Simulation summary

When NHN(ads) → NH(ads) + N(ads) on the Ru(10-11) surface is calculated with r2SCAN+rVV10//rev-vdW-DF2 (remark: the same calculation in rev-vdW-DF2 missed its lab check), the activation barrier from the adsorbed reactant is 0.53 eV.
When an O atom (neighbours Zn at 1.92 Å (which has 4 O), Zn at 2.01 Å (3 O), In at 2.07 Å (5 O), In at 2.42 Å (5 O)) in InGaZnO4 (amorphous, low density, 5.24 g/cm³) (defect-free, quenched sample 1, 1 eV broadening, energy scale calibrated to ZnO's measured peak) is calculated with LAK with a full core hole on r2SCAN geometries (remark: such values missed their lab check; a learned potential made the glass), the onset of the O K-edge absorption (where the cross-section reaches 0.25 Mb) is 531.45 eV, the centroid of the O K-edge absorption (over 528 to 548 eV) is 538.46 eV, the peak energy of the O K-edge absorption (1st of 4 peaks) is 532.8 eV, the peak energy of the O K-edge absorption (2nd of 4 peaks) is 535.8 eV, the peak energy of the O K-edge absorption (3rd of 4 peaks) is 539.5 eV and the peak energy of the O K-edge absorption (4th of 4 peaks) is 543.9 eV.
We ran LDA on the antipolar Pbca phase of HfO2 (clamped to the polar phase's (001) plane at 0% biaxial strain, in its own lowest orientation) (remark: not checked against measurements) and found that its shortest edge of the pseudocubic cell is 4.955 Å, its middle edge of the pseudocubic cell is 4.977 Å and its longest edge of the pseudocubic cell is 5.182 Å.
We ran r2SCAN+rVV10 on Zn-Si co-doped wurtzite Al0.75Sc0.25N with 2.08% Zn and 2.08% Si on the cation sites (stress-free, one quasi-random Al34Sc12SiZnN48 cell) and found that its effective coordination number of Al is 4.0, its mean bond length of Al is 1.900 Å, its effective coordination number of Sc is 4.0, its mean bond length of Sc is 2.071 Å, its effective coordination number of Zn is 4.0 and its mean bond length of Zn is 2.038 Å.
When a complex of a substitutional Sb dopant and a H interstitial defect in Si (charge 0, atom: Si with 1 H at 1.56 Å, 3 Si at 2.33 Å and 1 Sb at 2.88 Å, 1.6 Å from the defect) is calculated with HSE06 ΔSCF on r2SCAN geometries (remark: such values missed their lab check; one k-point can split like atoms by about 0.3 eV; the frozen core may make Si's shifts 10 to 20% too large; it gave Si-H's shift the wrong sign), the core-level Si 2p binding-energy shift (relative to the perfect crystal) is -0.13 eV.
We ran DD-PBE0 on HSE06 geometries on interstitial N next to interstitial N in wurtzite GaN in P63mc (charge +1, spin 1/2, about C1 symmetry, nucleus: Ga with 4 N at 1.85 to 2.01 Å and 2 Ga at 2.72 to 2.73 Å, 1.85 Å from the atom with the most spin) (remark: the isotropic part lacks core polarization) and found that its isotropic ⁶⁹Ga hyperfine coupling a is 50.9 MHz and its axial ⁶⁹Ga hyperfine coupling b (A∥ = a + 2b) is 3.78 MHz.
We ran HSE06 on r2SCAN geometries on an O atom (neighbours Zn at 1.95 Å (which has 3 O), Zn at 1.97 Å (4 O), Zn at 2.07 Å (4 O), Zn at 2.09 Å (4 O); 2.71 Å from the defect) at interstitial H (charge 0; as H on metal; nearest metals Zn at 1.7 Å, Zn at 1.9 Å, Ga at 2.9 Å, Zn at 3.6 Å and Ga at 3.7 Å) in amorphous Ga-Zn-O with Ga:Zn = 1:2 (remark: a learned potential made the glass; the structure isn't a minimum in HSE06; this form is never the stable one in HSE06) and found that its isotropic ¹⁷O hyperfine coupling is -26.2 MHz, its principal ¹⁷O hyperfine value (smallest in size) is -6.0 MHz, its principal ¹⁷O hyperfine value (middle in size) is -6.2 MHz and its principal ¹⁷O hyperfine value (largest in size) is -66.3 MHz.
When gaseous CoI(CO)3⁺ (doublet, cation of: tricarbonyliodocobalt) is calculated with ωB97X-D3(BJ) (remark: a ground state's spin is unsure), the Hirshfeld charge on the Co atom is 0.25 e, the Hirshfeld charge on the I atom is 0.08 e, the least positive Hirshfeld charge on one carbonyl ligand is 0.21 e, the most positive Hirshfeld charge on one carbonyl ligand is 0.25 e, the Hirshfeld spin population on the Co atom is 1.12 and the Hirshfeld spin population on the I atom is -0.10.
We ran rev-vdW-DF2 on the band of the La-F stretch of F bonded to three La (one mode per cell) on fluorinated hexagonal La2O3(0001), with 15.0 F per nm² (1.2 nm² cell) (remark: not checked against measurements; one of several forms of this termination; less sure, as it couples to atoms that were held) and found that its infrared intensity (per cell, field normal to the surface) is 9.4 km/mol.
When As on B's site in zinc-blende BP in F-43m (neutral, 1e20 defects/cm³) is calculated with r2SCAN + T-matrix and Boltzmann transport (remark: this method missed its lab check; rough, as its electronic state depends on the k-points), the mean phonon-defect scattering rate from the force-constant change alone (1.5 THz) is 0.22 ns⁻¹, the mean phonon-defect scattering rate from the force-constant change alone (2 THz) is 0.80 ns⁻¹, the mean phonon-defect scattering rate from the force-constant change alone (3 THz) is 6.7 ns⁻¹, the mean phonon-defect scattering rate from the force-constant change alone (4 THz) is 100 ns⁻¹, the mean phonon-defect scattering rate from the force-constant change alone (6 THz) is 95 ns⁻¹ and the mean phonon-defect scattering rate from the force-constant change alone (8 THz) is 110 ns⁻¹.
When the etch step (*O)2SiF2 + CF2(g) → (*O)SiF2-CF2-*O (CF2 inserting into the Si-O back bond; once the site has reacted with 1 HF) on OH-functionalized amorphous SiO2 at 4.1 OH/nm² (at a site with one Si that starts bonded to F at 1.57, F at 1.58, O at 1.59 and O at 1.61 Å, whose 1.61 Å bond breaks, 1.45 nm² cell) is calculated with r2SCAN+rVV10 (remark: not checked against measurements; one patch of a glass that a learned potential made; one site of one small amorphous model; the surface is metastable, as it has a lower form), the adsorption energy before reaction (negative if bound) is -0.39 eV, the reaction energy (from the separated reactants to the product) is -0.99 eV and the reaction energy (from the separated reactants to the product, at the best site found) is -1.08 eV.
We ran HSE06 on r2SCAN+rVV10 geometries on zinc blende GaN with Hf on 18.8% of the cation sites and compensating vacancies on 6.25% of the cation sites (stress-free, one quasi-random Ga36Hf9N48 cell) (remark: not checked against measurements) and found that its highest filled level relative to the wurtzite phase's (aligned at the anions) is -0.28 eV and its lowest empty level relative to the wurtzite phase's (aligned at the anions) is -0.19 eV.